| Crystal | Symmetry | Case | Method | Remark | Result |
|---|---|---|---|---|---|
| 4H-silicon carbide | - | W_i defect, lowest-energy configuration for each charge state | DFT (r2SCAN) | not checked against measurements | P_min (q = +1, EF at VBM), lowest principal value of the elastic dipole tensor Pij (P > 0 for expansion) 10.3 eV; intermediate principal value of the elastic dipole tensor (positive = expansive) for charge state +1, Fermi level at the VBM 28.3 eV; highest principal component of the elastic dipole tensor, P_max (charge state +1, Fermi level at the valence band maximum, positive for expansion of the host) 28.3 eV |
| breaking of the Si-O bond in a cluster model of SiO2, Si(OH)3-OSiH3, on reaction with OH⁻ in the aqueous phase | - | 1 M etchant, 4 more waters treated explicitly, associative channel | r2SCAN-D4/SMD//B3LYP-D4 | this method missed its lab check; the change with temperature is unreliable | log10 of the pseudo-first-order Eyring rate constant per bond in s⁻¹ at 80 °C and 1 mol/L etchant 3.2 |
| amorphous In-Ga-Zn-O (In:Ga:Zn = 4:1:1) | - | O atom (bonded to 1 In and 2 Ga; 3.25 Å from the defect) at an O vacancy (charge +2; the missing O was bonded to 1 In, 1 Ga and 2 Zn; nearest metals In at 2.3 Å, Zn at 2.4 Å, Zn at 2.5 Å, Ga at 3.1 Å and Zn at 3.2 Å) | DFT (r2SCAN) | not checked against measurements; a learned potential made the glass; includes a lasting rearrangement of the glass; without the cell's charged background, about 0.2 eV higher per unit of positive charge; with the core hole its sign may differ | O 1s binding energy shift in the initial-state approximation, relative to the O mean in the pristine film 0.35 eV; initial-state ΔBE(O 1s) vs. the same atom without the defect -0.22 eV |
| a-HfO2 with an OH site density of 6.7 sites/nm² | - | reaction O-[C4H12NSi]* + HfCpCl3 → O-Hf(C5H5)Cl2* + [C4H12NSi]Cl (HfCpCl3 = trichloro(cyclopentadienyl)hafnium) at a full inhibitor layer of bis(dimethylamino)dimethylsilane (bound by SiMe2(NMe2)2 + H* → SiC4H12N* + C2H7N; 1.7 per nm²), lateral cell area: 1.19 nm² | HSE06-D3(BJ)//r2SCAN+rVV10 | not checked against measurements; an unconfirmed saddle; one patch of a glass that a learned potential made | ETS − E(separated reactants) 1.38 eV; activation energy from the adsorbed state 2.13 eV |
| reaction Mo(OH)* → Mo* + OH* on Mo/N-terminated β-Mo2N(001) | - | - | rev-vdW-DF2 | this method missed its lab check | reaction barrier measured from the adsorbed reactant 0.92 eV |
| ferroelectric orthorhombic (Pca2_1) Hf0.5Zr0.5O2(001) sandwiched between CoAl(110) electrodes under short-circuit conditions | - | 8 cation layers thick, ordered alloy, CsCl-type CoAl strained to match the film, abrupt interfaces, single domain, polarization relative to cubic fluorite | RPBE on r2SCAN+rVV10 geometries | the same calculation in r2SCAN+rVV10 missed its lab check; the electrode is strained by up to 6.9%; sensitive to spin; includes any change in the interface's bonding | electron barrier with polarization pointing away from the electrode minus that with it pointing toward the electrode -0.79 eV |
| a-SiO2 with an OH site density of 4.1 sites/nm² | - | reaction [C5H15N2Si]* + Ru(tmm)(CO)3 → [C5H15N2Si]Ru(tmm)(CO)2* + CO (Ru(tmm)(CO)3 = tricarbonyl(trimethylenemethane)ruthenium) at a full inhibitor layer of tris(dimethylamino)(methyl)silane (bound by SiMe(NMe2)3 + H* → SiC5H15N2* + C2H7N; 1.4 per nm²), less one molecule per cell,, surface cell area 1.45 nm², p = 10 Pa | transition-state theory on HSE06-D3(BJ)//r2SCAN+rVV10 | not checked against measurements; an unconfirmed saddle; one patch of a glass that a learned potential made; the slab has a lower form; with estimated vibrations | log10 of the net turnover frequency in s⁻¹ at 150 °C, neglecting competing reactions -23.9; log10 of the net turnover frequency in s⁻¹ at 250 °C, neglecting competing reactions -19.6; log10 of the net turnover frequency in s⁻¹ at 350 °C, neglecting competing reactions -16.6 |
| dissociative attachment process e + BH2(CF3) → H⁻ + BH(CF3) in the gas phase | - | - | ωB97M-V//ωB97X-D3(BJ) | not checked against measurements | thermochemical threshold Eth(0 K) 3.85 eV |
| amorphous In-Ga-Zn-O (In:Ga:Zn = 1:3:6) | - | Zn atom (bonded to 4 O at 1.94 to 2.02 Å) (the lower in coupling of 2 such), quenched structure 3, no defects | LAK on r2SCAN geometries | such values missed their lab check; a learned potential made the glass | C_Q(⁶⁷Zn) -17.7 MHz |
| Pd on Ta's site in amorphous Ta36Si14N50 | - | mean over sites | DFT (r2SCAN) | a learned potential made the glass | QTAIM charge of Pd 0.08 e; atomic volume of Pd from Bader analysis 15.5 Å³; atomic magnetic moment of Pd 0.0 Bohr magnetons; dNN of Pd 2.09 Å |
| bare Mo(110) | - | C atom (in C12H11Mo; bonded to H, 2 C and Mo, and to Mo of the surface; C-C 1.43 to 1.47 Å, C-Mo 2.47 Å, C-surface Mo 2.70 Å) of reacted Mo(C6H6)2 (split into C12H11Mo (on Mo) and H (on Mo)), coverage 0.89 per nm² | r2SCAN ΔSCF on r2SCAN+rVV10 geometries | its lab check passed, but had no case like this; other products may be lower | C 1s binding energy (referenced to the Fermi level, calibrated to one measured line) 284.25 eV |
| In-Zn-O in the amorphous phase (In:Zn at. ratio 1:3) | - | In atom (neighbours O at 2.08, 2.13 and 2.13 Å; nearest metal Zn at 2.78 Å; 2.13 Å from the defect) with the most spin in its sphere at an O vacancy holding one H (charge 0; as H on metal; the missing O was bonded to 2 In and 2 Zn; nearest metals Zn at 2.0 Å, In at 2.1 Å, In at 2.4 Å, Zn at 3.0 Å and Zn at 3.1 Å) | DFT (r2SCAN) | not checked against measurements; a learned potential made the glass; this method's Ga and In couplings were 30 to 70% too small in two measured radicals; the isotropic part lacks core polarization; this form is never the stable one in HSE06 | isotropic ¹¹⁵In HFCC 4385 MHz; smallest-magnitude principal value of the ¹¹⁵In hyperfine tensor 4287 MHz; middle eigenvalue of the In-115 hyperfine matrix (ordered by magnitude) 4292 MHz; A_max(¹¹⁵In) (hyperfine principal value of largest magnitude) 4576 MHz |
| amorphous In-Ga-Zn-O (In:Ga:Zn = 3:2:1) | - | hydroxyl's O at interstitial H (charge -1; with two electrons trapped on metals) | LAK ΔSCF on r2SCAN geometries | a learned potential made the glass; some sites may ionize in a larger cell; some sites include a lasting rearrangement of the glass; most sites are probably less stable than at charge +1 | 1σ spread of the O 1s core-level binding-energy shift over 8 sites 0.30 eV |
| the gas-phase ion-pair formation e⁻ + AlEt3 → AlEt2⁺ + C2H5⁻ + e⁻ | - | - | B2GP-PLYP-D3(BJ)//ωB97X-D3(BJ) | not checked against measurements | thermochemical threshold Eth(0 K) 9.52 eV |
| α-AlF3(01-12) with a single AlF3 ad-unit | - | reaction Al* + F* + HI(g) → AlI* + HF(g) at the added Al atom (originally bonded to 5 F), lateral cell area of 1.92 nm² | rev-vdW-DF2//r2SCAN+rVV10 | not checked against measurements | ΔE of ligand uptake 0.50 eV |
| elementary step MoF6(ads) + Si(ads) → MoF5(ads) + SiF(ads) on tetragonal MoSi2(112) with Si termination | - | - | RPBE//rev-vdW-DF2 | the surface itself rearranges; a lower path, on which other bonds change too, may exist; only an estimate, as no saddle converged | transition-state energy relative to the separately adsorbed reactants 3.19 eV |
| zirconium–technetium neutral-atom pair in isolation | - | collision treated classically, repulsive wall only, lowest state found, as a function of relative translational energy | scalar-relativistic PBE0 | not checked against measurements | momentum-transport cross section for collisions at 100 eV 4.36 Å²; momentum-transport cross section for collisions at 300 eV 2.97 Å²; momentum-transport cross section for collisions at 1000 eV 1.72 Å²; momentum-transport cross section for collisions at 3000 eV 0.903 Å² |
| thermal ALD of CuAl2 on Al-terminated θ-CuAl2(001) from Cu(hfac)2, then AlH(CH3)2 | - | doses: 10 Pa for 2 s then 100 Pa for 10 s, with 5 s purges, hfac: hexafluoroacetylacetonate | a mean-field microkinetic model on optB88-vdW//rev-vdW-DF2 (worse than guessing on published processes) | this model missed its lab check; the precursor already loosens a ligand as it lands; the model has no sink for the precursor's carbon, so any that stays limits growth; saturation is unsure, as dense layers rebuild the surface; growth, off the film's composition, with solid C favoured; the co-reactant alone keeps depositing its own metal | net Al GPC at 200 °C 1.6 atoms/nm²; net Cu GPC at 200 °C 0.29 atoms/nm² |
| gas-phase dissociative ionization e⁻ + Hf(tBu)(OMe)3 → Hf(OMe)3⁺ + tBu + 2 e⁻ | - | - | r2SCAN-D4//ωB97X-D3(BJ) | not checked against measurements | thermochemical threshold Eth(0 K) 8.60 eV |
| reaction Ru(PhEt)(chd)(g) + 11 O2(g) → Ru(s) + C6H6(g) + 8 CO2(g) + 6 H2O(g) | - | PhEt: ethylbenzene, chd: 1,3-cyclohexadiene | rev-vdW-DF2 | this method missed its lab check, putting depositions too far uphill | reaction energy without zero-point or thermal corrections -45.98 eV; free energy change of the reaction at 200 °C, 1 bar of each gas -47.70 eV; free energy change of the reaction at 300 °C, 1 bar of each gas -48.10 eV; free energy change of the reaction at 400 °C, 1 bar of each gas -48.51 eV |
| the gas-phase abstraction Ir(EtCp)(cod) + H → Ir(cyclo[C(CH2CH2)CHCHCHCH])(cod) + H2 | - | cod: 1,5-cyclooctadiene | ωB97X-D3(BJ) | - | reaction entropy ΔSr (298 K, 1 bar) 24.0 J/(mol K); zero-point energy correction to the reaction enthalpy -13.1 kJ/mol |
| Rh(CH3NC(CH2)NCH3)(CO)2 adsorbed on Si-terminated MnP-type RhSi(011) (axes b < a < c) | - | - | r2SCAN+rVV10//rev-vdW-DF2 | the same calculation in rev-vdW-DF2 missed its lab check | E_f [Rh(s)/CH4(g)/NH3(g)/H2O(g)/H2(g) references] 6.85 eV |
| model native oxide of Cu: Cu2O(100), bridging OH coverage 5.6 per nm² | - | reaction [C4H9S]* + HfCl4 → Cl* + [C4H9S]HfCl3 at a full inhibitor layer of butanethiol (bound by BuSH + OH* → C4H9S* + H2O; 5.6 per nm²), less one molecule per cell,, surface cell area 1.43 nm², p = 10 Pa | transition-state theory on HSE06-D3(BJ)//r2SCAN+rVV10 | not checked against measurements; from a constrained structure, not a true saddle; the true top may be higher; with estimated vibrations | log10 of the rate constant from the adsorbed state in s⁻¹ at 250 °C -7.8 |
| theta-Al2O3 | C2/m | Si on Al's site next to a vacancy of O, in its lowest form at each charge | DD-r2SCAN | the supercell may bias an open shell's anisotropy; not checked against measurements | P_min (q = 0), lowest principal value of the elastic dipole tensor Pij (P > 0 for expansion) -11.4 eV; middle principal value of the elastic dipole tensor Pij at q = 0 (positive = expands the crystal) -3.5 eV; highest principal component of the elastic dipole tensor, P_max (charge state 0, positive for expansion of the host) 2.2 eV |